DFT (PBEsol) gives tetragonal KNbO3 (remark: doubtful) a hole effective mass (harmonic mean over directions) of 1.469 mₑ.
r2SCAN meta-GGA predicts that BaGa2Se4 in Cccm (+0.75% biaxial strain in the (010) plane) has a hole effective mass (harmonic mean over directions) of 0.654 mₑ, an energy difference ΔE with respect to the unstrained lattice of 0.628 meV/atom and a mean in-plane stress (negative in compression) of 0.466 GPa.
vdW-DF2 gives HfMgO3 in P4mm, no. 99 (remark: doubtful: it relaxed to a cell whose proportions differ from the given one's by over 8%) a hole effective mass (harmonic mean over directions) of 1.991 mₑ.
DFT-LDA predicts that C4H6 in C2/m, no. 12 (remark: doubtful) has a hole effective mass (harmonic mean over directions) of 1.101 mₑ.
r2SCAN+D3(BJ) gives C3H3BrN2O3 in P2_1/m, no. 11 ((100) in-plane biaxial strain of +1%) (remark: doubtful) a hole effective mass (harmonic mean over directions) of 2.840 mₑ.
MS2 gives Mg2Zn3STe4 in R3m a hole effective mass (harmonic mean over directions) of 0.300 mₑ.
r2SCAN+rVV10 gives Hf2S2Se4Sn in P3m1, no. 156 a hole effective mass (harmonic mean over directions) of 0.292 mₑ.
r2SCAN meta-GGA predicts that Ge2I6Sr in C2/m, no. 12 ((001) in-plane biaxial strain of +2%) (remark: doubtful) has a hole effective mass (harmonic mean over directions) of 0.901 mₑ.
GLLB-SC predicts that N3PZn2 in Cmc2_1, no. 36 has a hole effective mass (harmonic mean over directions) of 0.894 mₑ.
AM05 gives Na2Se4SiZn in I-4, no. 82 (at a pressure of 2 GPa) a hole effective mass (harmonic mean over directions) of 0.508 mₑ.
DFT (PBEsol) predicts that Bi2O7Si2 in C2/m, no. 12 ((001) in-plane biaxial strain of +1%) has a hole effective mass (harmonic mean over directions) of 0.891 mₑ, an energy difference ΔE with respect to the unstrained lattice of 1.152 meV/atom and a mean in-plane stress (negative in compression) of 1.492 GPa.
HSE06+D3 gives Br4SW in P-1, no. 2 (at a pressure of 2 GPa) (remark: doubtful) a hole effective mass (harmonic mean over directions) of 1.318 mₑ.
mBJ gives Mg2O8P2Sr in P-3, no. 147 (remark: doubtful) a hole effective mass (harmonic mean over directions) of 5.834 mₑ.
HSE06+D3 predicts that N in Immm, no. 71 (at a pressure of 1.5 GPa) (remark: doubtful: two programs disagree under rev-vdW-DF2) has a hole effective mass (harmonic mean over directions) of 4.237 mₑ.
r2SCAN meta-GGA predicts that CaCdHP in P6_3mc, no. 186 has a hole effective mass (harmonic mean over directions) of 0.643 mₑ.
r2SCAN meta-GGA predicts that Al3Ge2Mn3Si in Aem2, no. 39 (remark: doubtful) has a hole effective mass (harmonic mean over directions) of 1.032 mₑ.
rVV10 gives C16H6S6 in C2/c, no. 15 a hole effective mass (harmonic mean over directions) of 1.264 mₑ.
rev-vdW-DF2 gives S2Se2SnZr in P-3m1, no. 164 a hole effective mass (harmonic mean over directions) of 0.325 mₑ.
DFT (PBEsol) gives wurtz-stannite Cu2HgS4Si (remark: doubtful) a hole effective mass (harmonic mean over directions) of 0.444 mₑ.
LMBJ predicts that C51H33Cl3O4S4 in P1, no. 1 (at a pressure of 2 GPa) has a hole effective mass (harmonic mean over directions) of 4.275 mₑ.
TM predicts that O2Si in P6_322, no. 182 (uniaxially strained by -3% along [1-100], zero transverse strain) (remark: doubtful) has a hole effective mass (harmonic mean over directions) of 1.936 mₑ.
GAM gives Ba2LaO6Sb in Fm-3m, no. 225 (fixed Ba2DySbO6 cell) (remark: doubtful) a hole effective mass (harmonic mean over directions) of 1.739 mₑ.
In experiments on TlMnCl3 (phase not stated), the ordered moment is 4.7 μB (for Mn, 4.2 K, neutron diffraction). r2SCAN meta-GGA predicts that cubic perovskite TlMnCl3 in Pm-3m has a hole effective mass (harmonic mean over directions) of 1.290 mₑ and a maximum spin magnetic moment on a single atom of 4.456 μ_B.
SCAN gives BaSiO3 in R-3m a hole effective mass (harmonic mean over directions) of 1.909 mₑ.